SevenNet-0+D3(BJ) (machine-learned potential) gives the monoclinic ordered Sc0.8Al0.2N(100) surface [C2/m] (13.6 Å thick film) a specific surface energy of 3.62 J/m^2.

r2SCAN meta-GGA predicts that the trigonal Ga2NAs(11-20) surface [P3m1] (7.1 Å thick film) (remark: doubtful: it includes the strain energy of another functional's geometry) has a specific surface energy of 0.11 J/m^2.

r2SCAN meta-GGA predicts that the t-ZrO2(100) surface (5.4 Å thick film) has a specific surface energy of 1.87 J/m^2. Experimentally, ZrO2 (tetragonal, P42/nmc) has a mean surface energy of 0.9 J/m² (powder, nanostructure, surface enthalpy, nanocrystalline, area from XRD crystallite size, oxide melt solution calorimetry).

GGA-PBE predicts that the hexagonal CdTe(11-20) surface (7.0 Å thick film) has a specific surface energy of 0.19 J/m^2.

PET-OMAD-S (machine-learned potential) predicts that the (010) surface of PdNiSi2 [Pmn21] (16.1 Å film) has a specific surface energy of 1.78 J/m^2.

LAK gives the (110) surface of MgO [Fm-3m] (4.5 Å film) (remark: doubtful: it includes the strain energy of another functional's geometry) a specific surface energy of 2.60 J/m^2. Experiment gives MgO (Fm-3m) a mean surface energy of 1 J/m² (298 K, in vacuum).

r²SCAN+D3(BJ)-ATM gives the rhombohedral ordered Sc0.75Al0.25N(11-20) surface [R-3m] (7.7 Å thick film) a specific surface energy of 3.17 J/m^2.

EAM (force field) gives the trigonal Al2Ni(11-20) surface [P-3m1] (11.1 Å thick film) a specific surface energy of 1.42 J/m^2.

PET-OMat-S (machine-learned potential) predicts that the tetragonal Al2NiRu(110) surface [P4/mmm] (12.6 Å thick film) has a specific surface energy of 1.88 J/m^2.

GGA-PBE predicts that the trigonal Al3P2As(11-20) surface [P3m1] (7.9 Å thick film) has a specific surface energy of 0.80 J/m^2.

SCAN gives the rhombohedral AlGaIn2N4(11-20) surface [R3m] (8.3 Å thick film) (remark: doubtful: it includes the strain energy of another functional's geometry) a specific surface energy of 1.50 J/m^2.

GGA-PBE predicts that the tetragonal InSc2YN4(100) surface [I-4m2] (7.0 Å thick film) has a specific surface energy of 0.92 J/m^2.